formula; space group; case; theory; remark; substitution energy E_sub [eV]
NiCuZnAl; #99; Sn incorporated on the Al sublattice, sublattice concentration 1/8; r2SCAN+SOC; doubtful: it includes the strain energy of another functional's geometry; 1.62
MgSc₃Ni₈; #8; Pd incorporated on the Ni sublattice (site 1 of 4), sublattice concentration 1/24; r²SCAN; -; -0.35
ThRhSb; F-43m; P substituting for Sb, 1 in 8; r²SCAN; -; 0.40
TlP₅; #26; Si incorporated on the P sublattice (site 4 of 8), sublattice concentration 1/20; TPSS; doubtful: it includes the strain energy of another functional's geometry; 1.11
Sc₃NiAu₂; #123; Cu incorporated on the Au sublattice, sublattice concentration 1/8; PET-OMAD-S (machine-learned potential); -; 1.04
TeAsI; #12; Se incorporated on the As sublattice, sublattice concentration 1/12; MACE-MPA-0+D3(BJ) (machine-learned potential); -; 0.47
HfCo₄Ag; #216; Rh incorporated on the Co sublattice, sublattice concentration 1/16; AM05; doubtful: it includes the strain energy of another functional's geometry; -0.17
Na₂Ca₂C₃O₉; #38; Ge incorporated on the C sublattice (site 1 of 2), sublattice concentration 1/6; r²SCAN; -; 1.66
TaW₆Mo; #65; Cr incorporated on the Mo sublattice, sublattice concentration 1/4; r2SCAN+rVV10; -; 0.76
Pt₇Cu; #225; Pd incorporated on the Pt sublattice (next to 12 Pt), sublattice concentration 1/28; r2SCAN+rVV10; -; 0.01
Ta₂RuSi₂; #12; Ag incorporated on the Ru sublattice, sublattice concentration 1/6; MS-PBEl; doubtful: it includes the strain energy of another functional's geometry; 3.22
CsCl-type CoFe; -; As incorporated on the Co sublattice, sublattice concentration 1/16; GGA-PBEsol; -; 0.43
Zn2Si3O8; C2/m; N substituting for O (site 1 of 4), 1 in 24; r²SCAN; -; 4.46
HfSn₂PtS₈; #156; Br incorporated on the S sublattice (site 6 of 8), sublattice concentration 1/24; HSE; doubtful: it includes the strain energy of another functional's geometry; 0.52
Ti₂ZnSn; #123; Sb incorporated on the Sn sublattice, sublattice concentration 1/8; LDA; doubtful: it includes the strain energy of another functional's geometry; -0.10
CaLaAl₂Si₂; #164; Na incorporated on the Ca sublattice, sublattice concentration 1/4; OFR2; -; 1.51
RuPt₁₂Pd₃; #123; Ga incorporated on the Pt sublattice (site 3 of 5), sublattice concentration 1/24; HSE; doubtful: it includes the strain energy of another functional's geometry; -2.17
Ga₂AlSb₃; #157; Sn incorporated on the Al sublattice, sublattice concentration 1/6; N12; doubtful; 0.44
Ti₃NbGe₈; #21; Hf incorporated on the Ti sublattice (site 2 of 2), sublattice concentration 1/6; PET-OMat-S (machine-learned potential); -; 0.02
HfZrCu₆; #25; Fe incorporated on the Cu sublattice (site 3 of 4), sublattice concentration 1/24; HSE; -; 1.75
Ga₄PSb₃; #160; In incorporated on the Ga sublattice (site 1 of 4), sublattice concentration 1/16; SG4; doubtful: it includes the strain energy of another functional's geometry; 0.50
Ag2ZnSnS3Te; P1; Cl substituting for Te, 1 in 5; r2SCAN+rVV10; doubtful: it includes the strain energy of another functional's geometry; -0.91
A15 Nb3Si; Pm-3n; Mo substituting for Si, 1 in 8; GGA-PBEsol; -; 1.09
Hg2Zn5Se2Te5; P1; Al substituting for Hg (next to 4 Te), 1 in 4; PBEsol+D3(BJ); doubtful: it includes the strain energy of another functional's geometry; 0.34
rhombohedral LaAlO₃; #167; Hf incorporated on the Al sublattice, sublattice concentration 1/8; r²SCAN; doubtful; 1.93
La₄Pt₃Ag; #25; Pb incorporated on the Ag sublattice, sublattice concentration 1/4; optB88-vdW; doubtful: it includes the strain energy of another functional's geometry; -0.09
Ba₃Mn₂WO₉; #164; Mg incorporated on the Mn sublattice, sublattice concentration 1/4; HSE; doubtful: it includes the strain energy of another functional's geometry; -1.60
Ni8AgCu4Sn3; Pmmm; Ga substituting for Ni (next to 2 Ag, 4 Cu, 4 Ni and 2 Sn), 1 in 16; PET-OMat-S (machine-learned potential); -; 0.06
BeTe; #166; As incorporated on the Te sublattice, sublattice concentration 1/26; rVV10; doubtful; 0.79
Ba₂WInO₆; #225; La incorporated on the Ba sublattice, sublattice concentration 1/8; BLYP; doubtful: it includes the strain energy of another functional's geometry; 0.63
AuAl₇; #225; Ge incorporated on the Al sublattice (next to 12 Al), sublattice concentration 1/56; r2SCAN+rVV10; -; 0.48
LaIr2SnGe; Cmme; Co substituting for Ir (5-fold site), 1 in 12; HSE; -; 1.51